Calculated properties

* monoclinic HfO2 [P21/c], Si on Hf's site next to Si on Hf's site, net spin 1 μB at charge +1 and 0 μB at charge 0: DD-r2SCAN (remark: such values missed their lab check) classical (Franck-Condon) emission energy for radiative electron capture at charge +1 3.34 eV
* hydroxylated bixbyite In2O3(111), with 3.4 bridging OH per nm², C atom (in C5H7O2; bonded to O and 2 C; one of 2 alike) of reacted acetylacetone (enol) (split into C5H7O2 (on In) and H (on O)), coverage 0.56 per nm²: PBEsol ΔSCF on r2SCAN+rVV10 geometries (remark: not checked against measurements; other products may be lower; less sure, as electrons probably drifted into a level that the hole pulls down) ΔEB(C 1s) relative to C bonded to O and 2 C in the free Hacac molecule, C–O 1.25 Å, C–C 1.43–1.50 Å -1.57 eV